Al5P3As2 (Cm), neutral P monovacancy (site 3 of 3), calculated in a cell of 30 atoms by DFT (r2SCAN) (remark: doubtful) -> cell spin magnetic moment 0.333 μB, largest atomic spin magnetic moment 0.035 μB
In2GeSiO7 (Cm), N substituting for O (site 4 of 5), 1 in 21 by DFT-PBEsol -> cell spin magnetic moment 1 μB, largest atomic spin magnetic moment 0.562 μB
Mg2Zn3S5 (R3m), Mg-site In (site 2 of 2), substitution level 1/8 by r²SCAN+D4 (remark: doubtful: the moment doesn't fit the electron count, so bands are partly filled on this k-mesh) -> cell spin magnetic moment 0.778 μB, largest atomic spin magnetic moment 0.146 μB
In3GaSe2S2 (Pm), Ga-site Cd, substitution level 1/4 by DFT-PBE -> cell spin magnetic moment 0.999 μB, largest atomic spin magnetic moment 0.073 μB